| Compound | Symmetry | System | Functional | Remark | Result |
|---|---|---|---|---|---|
| zinc blende AlP | No. 216 | As(Al) | r2SCAN with HSE06 band edges | - | 0–0 transition energy for electron capture starting from charge state +2 1.40 eV; dFC (electron capture, initial charge state +2) 0.27 eV; mean energy of the phonons coupled to electron capture by a center of charge +2 43 meV; lower bound to the Huang-Rhys S factor for electron capture at a centre in charge state +2 6.3; classical electron capture barrier for charge state +2 1.20 eV; luminescence band width at 300 K for capture of an electron by the defect with charge +2 0.31 eV |
| clean Ru(0001) surface | - | reaction Ru(tmm)(CO)3 → C7H5O3Ru* + H* (by C-H scission; Ru(tmm)(CO)3 = tricarbonyl(trimethylenemethane)ruthenium) at a full inhibitor layer of methanethiol (bound by MeSH → CH3S* + ½ H2; 6.3 per nm²), 1.57 nm² slab cell, gas phase at 10 Pa | transition-state theory on optB88-vdW//r2SCAN+rVV10 | not checked against measurements; an unconfirmed saddle; assumes that the H is carried off; the inhibitors move aside, over an unknown barrier; with estimated vibrations | log10 of the net rate per site in s⁻¹ at 150 °C, for this reaction in the absence of competing ones -23.6; log10 of the net rate per site in s⁻¹ at 250 °C, for this reaction in the absence of competing ones -19.4; log10 of the net rate per site in s⁻¹ at 350 °C, for this reaction in the absence of competing ones -16.4 |
| interstitial Mg in porous organosilicate glass (SiCOH) (methyl:Si ratio 2:3) | - | net charge +2, mean of the cells | r2SCAN | not checked against measurements; the glass is a bond-switching model | energy barrier to migrate 10 Å from the most stable site 1.90 eV |
| Ta3N5 | Cmcm | interstitial Cl | r2SCAN with HSE06 band edges | a lower state may be missing | (-/+) transition level above the valence band 0.82 eV; (-/+) transition level below the conduction band 1.45 eV |
| amorphous Si3N4 film surface with NH2 and NH site densities of 4.3 and 4.3 nm⁻², respectively | - | reaction RuCpEt(CO)2 → Ru(C5H5)Et(CO)* + CO (RuCpEt(CO)2 = dicarbonyl(cyclopentadienyl)(ethyl)ruthenium) at a full inhibitor layer of acetic acid (bound by AcOH + NH2* → C2H3O2* + NH3; 4.3 per nm²), less one molecule per cell,, 1.16 nm² periodic slab model | optB88-vdW//r2SCAN+rVV10 | not checked against measurements; an unconfirmed saddle; its edge-sharing tetrahedra may be unusually reactive; one patch of a glass that a learned potential made; the slab has a lower form | transition-state energy relative to the separated reactants 1.28 eV; surface reaction barrier starting from the adsorbed state 2.30 eV; ΔETS, inhibited minus uninhibited surface, each at its best site 0.10 eV |
| chlorine transfer from adsorbed SiClN(C(CH3)(NCH3))(CH3) to the Ru/Si-terminated CsCl-type RuSi(110) surface leaving adsorbed SiN(C(CH3)(NCH3))(CH3) | - | - | harmonic transition-state theory on r2SCAN+rVV10//rev-vdW-DF2 | the same calculation in rev-vdW-DF2 missed its lab check on barriers; the surface itself rearranges; a lower minimum than the products' lies just after the saddle | log10 kb (s⁻¹ per site, unit coverages) at 300 °C 11.2 |
| monoclinic HfO2 | - | (Ti(Hf) + V(O)) complex, charge +2, on the O site with 3 Hf at 2.04 to 2.14 Å, atom: Ti with 6 O at 1.90 to 2.24 Å, part of the defect | r2SCAN | - | ground-state Bader charge of Ti 2.28 e |
| reactant complex (RC) of MoCl5(g) + cyclo[OSiH2OSiH2](g) → Mo(OSiH2OSiH2Cl)Cl4(g) | - | doublet; second reactant: a molecular model of a siloxane ring of two Si; surface modeled: silica | r2SCAN-D4//ωB97X-D3(BJ) | not checked against measurements | enthalpy change from the free reactants at 298 K -77.0 kJ/mol |